Calculated properties

monoclinic ZnMgGe4O10 [C2] by BLYP+D3(BJ) (remark: doubtful: it includes the strain energy of another functional's geometry) -> ΔH_mix relative to MgGe2O5 (C2/c) and ZnGe2O5 (C2/c) 0.156 meV atom⁻¹